Computed values

At the DFT-r2SCAN level, BaCaS2 (space group P4/n, tetragonal) shows a magnetization M of 0.0 μ_B/atom.
According to DFT-r2SCAN, MnFeB (space group Ima2, orthorhombic) has a magnetization M of 1.6 μ_B/atom.